Computed values

Q: What does DFT-r2SCAN give for 4H-SiC (P63mc) doped with 7.6×10²⁰ cm⁻³ Pb (1.56% of the Si sublattice) (periodic array of neutral dopants, site beside 4 C (hexagonal), at the undoped r2SCAN lattice, site symmetry 3m) (remark: not checked against measurements; another form is close in energy, and other methods may prefer it)?
A: The lattice strain Δc/c₀ at zero stress is 0.315 %, the basal-plane strain upon cell relaxation is 0.318 %, the (Δa/a)/N_dopant is 4.19 Å3 and the calculated lattice-strain contribution to the doping-induced band gap change is 0.001 eV.